Simulation summary

formula & space group & system & method & remark & result \\
\hline
ScFe$_6$Ge$_4$ & R$\bar{3}$m & - & PET-OMat-S (machine-learned potential) & not the ground state & bulk elastic modulus 127 GPa \\
WMoS$_2$Te$_2$ & Pm & - & PET-OMat-S+D3(BJ) (machine-learned potential) & without LO-TO splitting & highest-frequency Γ mode without LO–TO splitting 411 1/cm \\
α-tungsten monoboride & I4$_1$/amd & - & SG4 & - & electronic DOS in a window of about ±0.2 eV centered on the Fermi energy 0.308 states/eV per atom \\
SrCa3Ge2 & Pmc21 & - & DFT (PBEsol) & - & Debye temperature derived from elastic moduli 276.6 K \\
GaSF & Pnnm & 2D sheet, 1 layer thick & rVV10 & - & cleavage energy 0.43 J/m2 \\
In$_2$Al$_2$PAs$_3$ & P$\bar{4}$m2 & $\mathrm{S_{P}}$ defect, substituted fraction x = 1/4 & HSE06 hybrid DFT & - & calculated widest gap in the density of states around E$_F$ 1.373 eV; calculated E$_{LUMO}$ − E$_{HOMO}$ 0.000 eV \\
RuCoCu & - & (10$\bar{1}$0)-oriented film, about 9 Å thick, with platinum in place of the outermost copper & DFT (PBEsol) & - & mean nearest-neighbor separation 2.451 Å; geometric thickness (center to center of the outermost atoms) 8.230 Å; nearest-neighbour distance from a substitution site to the rest of the slab 2.537 Å \\
Au$_3$CuIn$_2$Sn$_6$(10$\bar{1}$0) surface & P$\bar{3}$m1 & 3.8 Å thick & DFT (PBEsol) & - & surface energy 0.57 J/m2 \\
Ag$_2$SiTe$_3$(010) surface & Cmc2$_1$ & 3.8 Å thick & r2SCAN meta-GGA & - & valence band maximum below the vacuum level 5.29 eV \\
Cd$_3$HgSe$_4$(110) surface & Pmn2$_1$ & 11.3 Å thick & HSE06 hybrid DFT & - & valence band maximum below the vacuum level 6.18 eV \\
Ga$_5$AlAs$_3$Sb$_3$ & Cm & $\mathrm{Se_{As}}$ defect (site 3 of 3), substituted fraction x = 1/9 & r2SCAN meta-GGA & - & lattice constant a 13.89 Å; unit-cell edge length b 4.208 Å; cell length c 11.83 Å; average bond length at the dopant site (4 nearest neighbors) 2.586 Å; relative change in mean atomic volume 1.203 % \\
MnGa$_3$ & P4$_2$/mnm & - & DFT (PBEsol) & - & magnetic moment per atom 0.25 μB/atom \\
Ti$_2$Ni$_2$Al(100) surface & P4/mbm & 10.1 Å thick & MEAM (force field) & - & surface energy 2.42 J/m2 \\
HfPd2Cu & I4/mmm & (100) surface, 3.9 Å film & HSE06 hybrid DFT & - & calculated band gap 0.00 eV \\
PdAuCu$_2$In$_4$Sn$_8$ & C2/m & - & WC & doubtful: it includes the strain energy of another functional's geometry & formation energy 0.00 eV/atom \\
ZrTaMo$_2$S$_8$ & Pmm2 & $\mathrm{Bi_{Mo}}$ defect (site 1 of 2), substituted fraction x = 1/4 & rVV10 & - & substitutional energy 3.51 eV \\